Simulation summary

At the RPBE ΔSCF on r2SCAN+rVV10 geometries level, a Si atom (in C8H20N2Si; bonded to 2 N, and to 2 Ru of the surface) of reacted SiH2(NEt2)2 (split into C8H20N2Si (on Ru) and 2 × H (on Ru)) on pristine ruthenium (0001) substrate (coverage 0.63 × 10¹⁴ cm⁻²) (remark: not checked against measurements; other products may be lower) shows a core-level Si 2p3/2 binding-energy shift (relative to Si bonded to 2 H and 2 N in gaseous SiH2(NEt2)2, after adding the adsorbate-free surface's work function) of -0.89 eV.
At the RPBE ΔSCF on r2SCAN+rVV10 geometries level, a Si atom (in Cl2Si; bonded to 2 Cl, and to O and Ir of the surface) of reacted Si2Cl6 (split into Cl2Si (on Ir and O), Cl3OSi (with O from the slab, on Ir) and Cl (on Ir)) on Ir(111)-(2×2) with 0.25 ML of O in fcc sites (coverage 0.98 × 10¹⁴ cm⁻²) (remark: not checked against measurements; other products may be lower) shows a core-level Si 2p3/2 binding-energy shift (relative to Si bonded to 3 Cl and Si in gaseous Si2Cl6, after adding the adsorbate-free surface's work function) of -2.06 eV.
According to r2SCAN ΔSCF on r2SCAN+rVV10 geometries, a Si atom (bonded to 4 Br, and to O of the surface) of intact adsorbed SiBr4 on amorphous Al₂O₃ with 7.2 OH groups/nm² (coverage 0.90 × 10¹⁴ cm⁻²) (remark: not checked against measurements; one small patch, and a learned potential made the glass; the surface is metastable, as it has a lower form; at best metastable, as a reacted form is lower) has a core-level Si 2p3/2 binding-energy shift (relative to Si bonded to 4 Br in gaseous SiBr4) of -1.45 eV, an initial-state part of the Si 2p3/2 shift (relative to Si bonded to 4 Br in gaseous SiBr4) of -0.64 eV and a final-state (screening) part of the Si 2p3/2 shift (relative to Si bonded to 4 Br in gaseous SiBr4) of -0.81 eV.
According to HSE06 ΔSCF on r2SCAN+rVV10 geometries, a Si atom (in H5Si2; bonded to 2 H and Si, and to O of the surface) of reacted Si2H6 (split into H5Si2 (on O) and H (on Si)) on dried a-SiO₂ with strained, exposed Si atoms and 1.4 free OH groups per nm² (coverage 0.69 × 10¹⁴ cm⁻²) (remark: not checked against measurements; one small patch, and a learned potential made the glass; the surface is metastable, as it has a lower form; other products may be lower) has a core-level Si 2p3/2 binding-energy shift (relative to Si bonded to 3 H and Si in gaseous Si2H6) of 0.11 eV.
At the PBEsol ΔSCF on r2SCAN+rVV10 geometries level, a Si atom (bonded to O and 3 C) of intact adsorbed SiMe3(OEt) on pristine molybdenum (110) substrate (coverage 0.89 × 10¹⁴ cm⁻²) (remark: not checked against measurements; the hole is probably overscreened in this small cell) shows a core-level Si 2p3/2 binding-energy shift (relative to Si bonded to O and 3 C in gaseous SiMe3(OEt), after adding the adsorbate-free surface's work function) of 0.04 eV.
According to r2SCAN ΔSCF on r2SCAN+rVV10 geometries, a Si atom (in SiH2; bonded to 2 H, and to 2 Ni of the surface; one of 2 alike) of reacted Si2H6 (split into H4Si2 (on Ni) and 2 × H (on Si)) on clean NiSi(010) surface (indexed in Pnma with b as the shortest axis) (coverage 0.89 × 10¹⁴ cm⁻²) (remark: not checked against measurements; the thin slab distorts; the surface is metastable, as it has a lower form; other products may be lower) has a core-level Si 2p3/2 binding-energy shift (relative to Si bonded to 3 H and Si in gaseous Si2H6, after adding the adsorbate-free surface's work function) of -2.70 eV, an initial-state part of the Si 2p3/2 shift (relative to Si bonded to 3 H and Si in gaseous Si2H6, after adding the adsorbate-free surface's work function) of 0.57 eV and a final-state (screening) part of the Si 2p3/2 shift (relative to Si bonded to 3 H and Si in gaseous Si2H6, after adding the adsorbate-free surface's work function) of -3.27 eV.
At the PBEsol ΔSCF on r2SCAN+rVV10 geometries level, a Si atom (in C2H8NSi; bonded to 2 H and N, and to O of the surface) of reacted SiH3(NMe2) (split into C2H8NSi (on O and Zn) and H (on Ga)) on bare amorphous InGaZnO4 (coverage 0.86 per nm²) (remark: not checked against measurements; one small patch, and a learned potential made the glass; other products may be lower) shows a core-level Si 2p3/2 binding-energy shift (relative to Si bonded to 3 H and N in gaseous SiH3(NMe2)) of 0.69 eV.
At the r2SCAN ΔSCF on r2SCAN+rVV10 geometries level, a Si atom (bonded to 2 H, and to N of the surface) of intact adsorbed SiH2 on β-Si₃N₄(0001) surface with 6.0 NH₂ and 6.0 NH groups per nm² (coverage 0.67 × 10¹⁴ cm⁻²) (remark: not checked against measurements) shows a core-level Si 2p3/2 binding-energy shift (relative to Si bonded to 2 H in gaseous SiH2) of -5.08 eV, an initial-state part of the Si 2p3/2 shift (relative to Si bonded to 2 H in gaseous SiH2) of -2.95 eV and a final-state (screening) part of the Si 2p3/2 shift (relative to Si bonded to 2 H in gaseous SiH2) of -2.13 eV.